## Ga3AlO6 (R-3)
r2SCAN results
band edge's slope at 300 K (conduction edge at a fixed lattice): -0.24 meV/K
band edge's zero point shift (conduction edge at a fixed lattice): -186 meV
band edge's shift at 300 K (conduction edge at a fixed lattice): -218 meV

## bismuth dioxide (C2/c)
r2SCAN results
band edge's slope at 300 K (conduction edge at a fixed lattice): -0.21 meV/K
band edge's zero point shift (conduction edge at a fixed lattice): -149 meV
band edge's shift at 300 K (conduction edge at a fixed lattice): -180 meV

## ordered Hf0.75Zr0.25O2 (P-1)
r2SCAN results
band edge's slope at 300 K (valence edge at a fixed lattice): 0.35 meV/K
band edge's zero point shift (valence edge at a fixed lattice): 263 meV
band edge's shift at 300 K (valence edge at a fixed lattice): 319 meV

## epsilon-indium monoselenide (P-6m2)
r2SCAN results
band edge's slope at 300 K (valence edge at a fixed lattice): 0.06 meV/K
band edge's zero point shift (valence edge at a fixed lattice): 20 meV
band edge's shift at 300 K (valence edge at a fixed lattice): 32 meV

## hexagonal perovskite Nb4Ba5O15
r2SCAN results
band edge's slope at 300 K (conduction edge at a fixed lattice): -0.17 meV/K
band edge's zero point shift (conduction edge at a fixed lattice): -226 meV
band edge's shift at 300 K (conduction edge at a fixed lattice): -243 meV

## strontium orthogermanate (P2_1/c)
r2SCAN results
band edge's slope at 300 K (conduction edge at a fixed lattice): -0.47 meV/K
band edge's zero point shift (conduction edge at a fixed lattice): -199 meV
band edge's shift at 300 K (conduction edge at a fixed lattice): -280 meV

## paracostibite cobalt antimony sulfide
r2SCAN results
band edge's slope at 300 K (conduction edge at a fixed lattice): -0.11 meV/K
band edge's zero point shift (conduction edge at a fixed lattice): -17 meV
band edge's shift at 300 K (conduction edge at a fixed lattice): -39 meV

## HfS2 (R-3m)
r2SCAN results
band edge's slope at 300 K (valence edge at a fixed lattice): 0.12 meV/K
band edge's zero point shift (valence edge at a fixed lattice): 64 meV
band edge's shift at 300 K (valence edge at a fixed lattice): 82 meV

## ordered Ga0.75Al0.25N (Cm)
r2SCAN results
band edge's slope at 300 K (conduction edge at a fixed lattice): -0.17 meV/K
band edge's zero point shift (conduction edge at a fixed lattice): -104 meV
band edge's shift at 300 K (conduction edge at a fixed lattice): -132 meV

## Al5P3Se3 (Pmm2)
r2SCAN results
band edge's slope at 300 K (valence edge at a fixed lattice): 0.36 meV/K
band edge's zero point shift (valence edge at a fixed lattice): 73 meV
band edge's shift at 300 K (valence edge at a fixed lattice): 149 meV

## ordered Mg0.5Hg0.5SiP2 (I-4)
r2SCAN results
band edge's slope at 300 K (valence edge at a fixed lattice): 0.20 meV/K
band edge's zero point shift (valence edge at a fixed lattice): 47 meV
band edge's shift at 300 K (valence edge at a fixed lattice): 84 meV

## barium zirconium borate (R-3)
r2SCAN results
band edge's slope at 300 K (conduction edge at a fixed lattice): -0.41 meV/K
band edge's zero point shift (conduction edge at a fixed lattice): -291 meV
band edge's shift at 300 K (conduction edge at a fixed lattice): -372 meV